First-principles data

Crystal	Space group	Functional	Magnetic moment [μB/atom]
Pt2CdZn	I4/mmm	r2SCAN	0.0
KWSbO6	Ima2	r2SCAN	0.0
MgNbN2	R-3m	r2SCAN	0.0
CsCuC4O4	Cm	r2SCAN	0.0
Na5AgSb2S6	Pm	r2SCAN	0.0
PbLaSbO6	P312	r2SCAN	0.0
Hf2TlS	P-6m2	r2SCAN	0.0
LiPdH2	P4/mmm	PBEsol	0.0